{"formula": "gaseous MoCl3(PMe3)2", "case": "name: trichlorobis(trimethylphosphine)molybdenum", "xc": "ωB97X-D3(BJ)", "smallest chlorine–molybdenum–phosphorus angle [deg]": 85, "largest angle subtended at Mo by Cl and P [deg]": 173, "angle P-Mo-P [deg]": 100}